amorphous Al2O3 on amorphous InGaZnO4, In atom (bonded to 5 O at 2.07 to 2.37 Å and 1 N at 2.29 Å; bonded to the added N; 0.5 Å into the amorphous Al2O3 from the interface) at an O vacancy with added N (charge +5; 1.8 Å into the amorphous Al2O3 from the interface) in a stack by DFT-HSE06 (remark: one small model of the interface; includes a wider rearrangement of the stack; an unsure alignment; atoms move off their sites) → ground-state intrinsic atomic orbital (IAO) charge on the indium atom 1.28 e